First-principles data

Calculations on Ir7V in Fm-3m with LDA yield a density of states N(E) averaged over approximately E_F ± 0.4 eV of 0.810 states/eV per atom. With HSE06, we obtain for lead replacing indium (12-fold site) in In5ZnCa in P4/mmm (sublattice concentration 1/20) a density of states N(E) averaged over approximately E_F ± 0.4 eV of 0.356 states/eV per atom. With PBEsol, we obtain for Mo substituting for V in CaPd3V4O12 in Im-3 (1 in 8) a density of states N(E) averaged over approximately E_F ± 0.4 eV of 0.493 states/eV per atom, a spin polarization near E_F of 30.27 %, a total spin moment per cell of 6.071 Bohr magnetons and a largest local spin magnetic moment μ_spin of 0.811 Bohr magnetons. Calculations on gold replacing cobalt in GaCoGe in P4/nmm (sublattice concentration 1/8) with r2SCAN yield a density of states N(E) averaged over approximately E_F ± 0.4 eV of 0.293 states/eV per atom, a spin polarization near E_F of 8.21 %, a total spin moment per cell of 5.723 Bohr magnetons and a largest local spin magnetic moment μ_spin of 0.996 Bohr magnetons. With HSE06, we obtain for Sn2Ru3Sc in P-3m1 (remark: doubtful) a density of states N(E) averaged over approximately E_F ± 0.4 eV of 0.285 states/eV per atom. With r2SCAN, we obtain for a neutral barium-site vacancy (4-fold site) in Ba5SbP2 in Fmmm (periodic cell with 32 atoms) a density of states N(E) averaged over approximately E_F ± 0.4 eV of 0.376 states/eV per atom. Calculations on a neutral Mg-on-Cu antisite in MgScNiCu in F-43m (32-atom cell) with AM05 yield a density of states N(E) averaged over approximately E_F ± 0.4 eV of 0.676 states/eV per atom. With r²SCAN+rVV10, we obtain for Pt3Mg in Cmmm a density of states N(E) averaged over approximately E_F ± 0.4 eV of 0.625 states/eV per atom. With r²SCAN+SOC, we obtain for BiY3Te2 in C2/m a density of states N(E) averaged over approximately E_F ± 0.4 eV of 0.482 states/eV per atom. With rev-vdW-DF2, we obtain for a neutral nitrogen-site vacancy (next to 5 Hf and 1 Zr) in ZrHf3N2 in C2/m (periodic cell with 36 atoms) a density of states N(E) averaged over approximately E_F ± 0.4 eV of 0.669 states/eV per atom. With HSE06, we obtain for germanium replacing aluminum in AlNbZrC in P63mc (sublattice concentration 1/8) a density of states N(E) averaged over approximately E_F ± 0.4 eV of 0.273 states/eV per atom. With HSE06, we obtain for a neutral molybdenum-site vacancy (next to 1 Mo and 11 Pd) in Pd13Mo3 in Amm2 (periodic cell with 32 atoms) a density of states N(E) averaged over approximately E_F ± 0.4 eV of 0.622 states/eV per atom. Calculations on RhZrMg in Pnma with optB86b-vdW yield a density of states N(E) averaged over approximately E_F ± 0.4 eV of 0.622 states/eV per atom. Calculations on RuO2 in P42/mnm with MS-B86bl yield a density of states N(E) averaged over approximately E_F ± 0.4 eV of 0.578 states/eV per atom. With vdW-DF3-opt1, we obtain for a neutral bismuth-site vacancy (site 1 of 4) in Bi9La2Ca in P4/mmm (periodic cell with 24 atoms) a density of states N(E) averaged over approximately E_F ± 0.4 eV of 0.620 states/eV per atom. With MVS, we obtain for gold replacing rhodium in RhNbTaTi in P4mm (dopant: Au, 12.5%) a density of states N(E) averaged over approximately E_F ± 0.4 eV of 0.739 states/eV per atom.